DFT results

We ran DFT-HSE06 on Ti substituting for Y in Y2Sc6O (Fm-3m) (1 in 8) and found that its density of states within about 0.4 eV of the Fermi level is 1.180 states/eV per atom. When neutral antisite I on the Br sublattice (IBr) in a sheet of AcFBrI (relative to the pure elements, supercell of 36 atoms) is calculated with PET-OMat-S (machine-learned potential), the formation energy is 0.64 eV. We ran r²SCAN+SOC on a (100)-oriented NbSiSb surface (P4/nmm) (5.4 Å thick layer) and found that its surface energy is 1.76 J/m2. We ran DFT-r2SCAN on a substitutional Se impurity at the As site (SeAs) in Ga₃PAsSb (P-4m2) (1 out of 4) (remark: doubtful) and found that its substitution energy is 0.52 eV. When a (100)-oriented Ni₂Ti₆N surface (C2/m) (10.1 Å thick layer) is calculated with DFT (LDA) (remark: doubtful: it includes the strain energy of another functional's geometry), the surface energy is 2.77 J/m2. We ran DFT-PBEsol on Pd₇Ag (C2/m) and found that its volume is 14.8 Å³/atom. When neutral antisite Zn on the Hg sublattice (ZnHg) (site 1 of 2) in ZnHgCdTe₃ (P3m1) (relative to the pure elements, supercell of 36 atoms) is calculated with r²SCAN-L (remark: doubtful: it includes the strain energy of another functional's geometry), the formation energy is -0.90 eV. We ran HISS on a neutral Cl vacancy (1-fold site) in OsCl4 (Cmmm) (30-atom cell) (remark: doubtful) and found that its computed widest gap near the Fermi level is 1.878 eV. We ran mBEEF on Ta2Nb3C2N3 (P3m1) and found that its density of states within about 0.4 eV of the Fermi level is 0.432 states/eV per atom. We ran DFT-r2SCAN on the (010) surface of CuGe2P3 (Imm2) (11.3 Å film) and found that its surface energy is 0.94 J/m2. We ran rVV10 on a substitutional As impurity at the S site (AsS) (site 1 of 2) in PtSnS₂Te₂ (P3m1) (1 out of 8) and found that its substitution energy is 0.84 eV. We ran DFT-PBEsol on Au₂SrSiSe₄ (I222) and found that its hole mass (harmonic mean over directions) is 0.366 m_e, its shear modulus (Hill average) is 8.74 GPa, its Young's modulus (Hill average) is 24.02 GPa, its Poisson's ratio (Hill average) is 0.375 and its longitudinal speed of sound in a polycrystal is 2.540 km/s. We ran HISS on a (110)-oriented Sn₃ZnMg₄ surface (P4/mmm) (6.8 Å thick layer) and found that its density of states within about 0.2 eV of the Fermi level is 0.363 states/eV per atom. When a (001)-oriented Fe₂Ge surface (I4/mmm) (11.6 Å thick layer) is calculated with DFT-r2SCAN, the work function is 3.73 eV. When a substitutional Pd impurity at the Ag site (PdAg) in Cu₃AgTi₂ (P3m1) (1 out of 9) is calculated with optPBE-vdW, the density of states within about 0.4 eV of the Fermi level is 0.767 states/eV per atom. We ran DFT-r2SCAN on a (11-20)-oriented Zr₂B surface (R3m) (4.8 Å thick layer) and found that its mean distance to the nearest neighbour is 2.386 Å, its distance between the film's outermost nuclei is 3.327 Å and its shortest distance between two atoms is 1.756 Å.